Within WC, monoclinic Ni$_{3}$Pt$_{4}$W$_{2}$ (001) [No. 12] (slab thickness = 15.1 Å) is found to have an electronic DOS in a window of about ±0.2 eV centered on the Fermi energy of 0.644 states/eV per atom. trigonal Ca$_{4}$LaSr$_{2}$ [No. 156] was studied in r2SCAN, where its formation energy from the elements equals 0.06 eV atom⁻¹. Within vdW-DF2, $\mathrm{Pd_{Y}}$ in orthorhombic yttrium nickelate perovskite (1-in-8 replacement) (remark: doubtful: the cells may differ in a second way, such as a distortion that only some of them made, so their differences needn't come from the stated change) is found to have an electronic DOS in a window of about ±0.4 eV centered on the Fermi energy of 0.244 states/eV per atom, a spin polarization P close to the Fermi level of 4.17 % and a highest spin magnetic moment among all atomic sites of 1.159 μ_B. Within HSE06, CoPt2Ni9 [P-3m1] is found to have an electronic DOS in a window of about ±0.4 eV centered on the Fermi energy of 0.259 states/eV per atom, a spin polarization P close to the Fermi level of -32.73 %, a highest spin magnetic moment among all atomic sites of 2.160 μ_B and a mixing energy relative to PtNi$_{3}$ and CoNi$_{3}$ in the Pm$\bar{3}$m structure of -70.07 meV atom⁻¹. namansilite (MnNaO$_{6}$Si$_{2}$) was studied in HISS, where its highest spin magnetic moment among all atomic sites equals 3.509 μ_B. Within r2SCAN, hexagonal B$_{6}$MgSc$_{2}$ (10$\bar{1}$0) [No. 191] (slab thickness = 14.0 Å) is found to have an electronic DOS in a window of about ±0.2 eV centered on the Fermi energy of 0.211 states/eV per atom. orthorhombic ordered Sr$_{0.5}$Ca$_{1.5}$Ge (110) [No. 26] (slab thickness = 12.8 Å) was studied in r2SCAN+rVV10, where its electron affinity (EA) equals 2.11 eV. orthorhombic dinickel silicide (010) [No. 59] (slab thickness = 5.6 Å) was studied in r2SCAN+rVV10, where its electronic DOS in a window of about ±0.2 eV centered on the Fermi energy equals 0.644 states/eV per atom. Within WC, a neutral H interstitial in SrPdF6 [R-3] (32-atom cell) is found to have a net μ$_{spin}$ per cell of 1 μ_B and a highest spin magnetic moment among all atomic sites of 0.654 μ_B. Neutral $\mathrm{Cu_{Pd}}$ in tetragonal CuPdV$_{3}$ [No. 107] (25-atom simulation cell, with respect to the elemental phases) was studied in PBEsol, where its energy of formation equals 0.69 eV. $\mathrm{Ga_{Pb}}$ in monoclinic CsKMgPb [No. 6] (1-in-12 replacement) was studied in HSE06, where its computed energy gap between occupied and unoccupied states equals 0.000 eV. A sheet of Sb2SSeI2 [Pm] (2 layers) was studied in r2SCAN+D3(BJ), where its harmonic average of the effective mass of holes over crystal directions equals 0.964 m₀. rock salt hafnium carbide was studied in MS2, where its electronic DOS in a window of about ±0.4 eV centered on the Fermi energy equals 0.138 states/eV per atom. tetragonal Al$_{4}$ScY$_{3}$ (110) [No. 123] (slab thickness = 7.4 Å) was studied in PET-OMat-S (machine-learned potential), where its surface energy γ equals 1.13 J m-2. Neutral $\mathrm{V_{Mn}}$ (10-fold site) in monoclinic BaMn$_{2}$O$_{14}$Si$_{4}$Sr$_{2}$ [No. 5] (46-atom simulation cell, with respect to the elemental phases) was studied in PBEsol, where its energy of formation equals 4.12 eV. The (100) surface of Cd2ZnTe3 [C2] (6.7 Å film) was studied in HISS+SOC, where its computed lowest direct bandgap equals 2.512 eV. $\mathrm{Li_{Sn}}$ in D019 Ni$_{3}$Sn (1-in-6 replacement) was studied in LDA (remark: doubtful: it includes the strain energy of another functional's geometry), where its substitution energy equals 1.28 eV. The (110) surface of ZrCoNiZn [F-43m] (6.3 Å film) was studied in HSE06, where its computed band gap equals 0.00 eV. Within PBEsol+SOC, tetragonal La$_{4}$ScY$_{4}$ [No. 139] is found to have an electronic DOS in a window of about ±0.2 eV centered on the Fermi energy of 1.742 states/eV per atom. A (10-10) film of GdLa$_{2}$O$_{3}$ (around 9 Å in thickness, indices relative to the ordered structure's axes, outermost La exchanged for Lu) was studied in PBEsol, where its workfunction equals 3.51 eV. monoclinic zirconium disulfide [No. 12] was studied in DD-PBE0, where its computed largest energy gap near the Fermi level equals 1.613 eV and its computed energy gap between occupied and unoccupied states equals 1.613 eV. In the lab, ZrS2 (1T, P-3m1) shows a band gap of 1.68 eV. $\mathrm{Bi_{In}}$ in inverse perovskite InNTi$_{3}$ (1-in-8 replacement) was studied in PBEsol (remark: doubtful), where its substitution energy equals 1.24 eV. monoclinic Bi$_{2}$Ir (001) [No. 12] (slab thickness = 5.8 Å) was studied in vdW-DF-C09, where its computed band gap equals 0.00 eV. Experimentally, bulk Bi2Ir (monoclinic, P21/c) has a band gap of 0 eV (a metal, no gap). pyrite-type iron ditelluride was studied in r2SCAN, where its electronic DOS in a window of about ±0.4 eV centered on the Fermi energy equals 0.979 states/eV per atom.